Calculated properties

the Al adatom on Al/Sc-terminated L12 Al3Sc(211) (ideal cut, lowest-energy termination) was studied in r²SCAN (remark: not checked against measurements; uses lower magnetic states in which it wasn't relaxed), where its Vineyard pre-exponential factor of the jump rate along [01-1] equals 33 THz and its imaginary frequency at the top of the migration barrier along [01-1], given as a positive number equals 0.7 THz.

the Al atom adsorbed on the Al-terminated (11-1) surface of CuAl (space group C2/m) (topmost atoms moved to the most stable positions found in the ideal cut's cell, axes with β = 125°) was studied in r²SCAN (remark: not checked against measurements; a lower path may exist; another, rearranged cut of this plane is lower; this form of the face wouldn't be stable in equilibrium), where its Vineyard pre-exponential factor of the jump rate across [1-10] equals 20 THz and its modulus of the imaginary normal-mode frequency at the saddle-point configuration, across [1-10] equals 2.0 THz.